At the r2SCAN level, an O vacancy near the interface of orthorhombic HfO2(100) on amorphous SiO2 (1.8 Å into the orthorhombic HfO2 from interface 1, at a site bonded to 3 Hf, Fermi level at the VBM of orthorhombic HfO2, against O2 molecules) (remark: one site in one model; not checked against measurements) shows a formation energy (charge +1) of 3.57 eV, a formation energy (charge 0) of 6.80 eV, a formation energy (charge -1) of 11.07 eV and a formation energy (charge -2) of 15.07 eV.
At the rev-vdW-DF2 level, SiH3 adsorbed on Si-terminated CoSi2(111) precovered with 2.7 (Cp) per nm² (1.49 nm² cell) (remark: this method missed its lab check on clean surfaces; the search may have missed a lower arrangement of the layer) shows a formation energy (against SiH4(g) and H2(g)) of -0.56 eV.
At the HSE06 level, Ga substituting for As near the pseudomorphic In0.5Ga0.5As/InP(001) interface (3.8 Å into the In0.5Ga0.5As from interface 1, at a site bonded to 2 Ga + 2 In, Fermi level at the VBM of In0.5Ga0.5As, against α-Ga and grey As) (remark: one site in one model; a hybrid's energy for a metal is a doubtful reference; not checked against measurements) shows a formation energy (charge +2) of 2.57 eV, a formation energy (charge +1) of 2.29 eV, a formation energy (charge 0) of 2.25 eV, a formation energy (charge -1) of 2.69 eV and a formation energy (charge -2) of 3.44 eV.
At the r2SCAN+rVV10//rev-vdW-DF2 level, adsorbed SiHC(CH3)(NCH3)2 on Ni(111) (remark: the same calculation in rev-vdW-DF2 missed its lab check; some starts fell apart, so it may be short-lived) shows a formation energy (against CH4(g), NH3(g), SiH4(g) and H2(g)) of 3.79 eV.
According to r2SCAN+rVV10//rev-vdW-DF2, N(CH3)2 adsorbed on the mixed aluminum/rhodium-terminated (110) face of RhAl already covered with 5.9 phosphorus atoms per square nanometer (surface cell area 1.01 nm²) (remark: the same calculation in rev-vdW-DF2 missed its lab check on clean surfaces; the surface itself rearranges) has a formation energy (against CH4(g), NH3(g) and H2(g)) of 1.42 eV and a change in adsorption energy from the clean surface (positive if weaker) of -0.06 eV.
According to optB88-vdW//rev-vdW-DF2, cyclo[CCCH2CH2CCCH2CH2] adsorbed on Ir(100) (remark: the same calculation in rev-vdW-DF2 missed its lab check) has a formation energy (against CH4(g) and H2(g)) of 6.07 eV.
At the optB88-vdW//rev-vdW-DF2 level, CH2CH2OH* on tmm-precovered Ru(0001) (2.9 tmm/nm²) (1.02 nm² cell, tmm: trimethylenemethane) (remark: the same calculation in rev-vdW-DF2 missed its lab check on clean surfaces) shows a formation energy (against CH4(g), H2O(g) and H2(g)) of 2.27 eV and a change in adsorption energy from the clean surface (positive if weaker) of 1.05 eV.
According to r2SCAN+rVV10//rev-vdW-DF2, cyclic surface species [C(CH2CH3)CH2CH2CHCH] on the Al termination of Ni2Al3(10-11) (remark: the same calculation in rev-vdW-DF2 missed its lab check) has a formation energy (against CH4(g) and H2(g)) of 5.47 eV.